Computed values

We ran r²SCAN on In3O2Sr9 (P-3m1, trigonal) and found that its density is 4.37 g/cm³.
When Fr2HgH4 (Pnma) is calculated with r²SCAN, the mean Bader charge (Fr) is 0.80 e, the mean Bader charge (Hg) is 0.06 e and the mean Bader charge (H) is -0.42 e.